{"compound": "an extra Cu atom in amorphous SiO2", "system": "charge +1, mean over cells", "method": "HSE06 on r²SCAN geometries", "remark": "the same calculation in r2SCAN missed its lab check; a learned potential made the glass", "Em for migration 10 Å away from the lowest-energy site [eV]": 0.61}